revPBE gives ordered Sc0.5In0.5N (space group R-3m) (under uniaxial strain of -4.5% in the [0001] direction) (remark: doubtful: it includes the strain energy of another functional's geometry) a strain energy Es of 42.26 meV atom⁻¹.

DFT-PBEsol predicts that ordered Sc0.5Al0.5N (space group C2/m) (uniaxial ε_[001] = -3%, ε⊥ = 0) has an ε(0) of 34.5.